Computed values

Al4PBi2Sb in I-42m, tetragonal by PBEsol+D3 -> hole mass (harmonic mean over directions) 0.120 m_e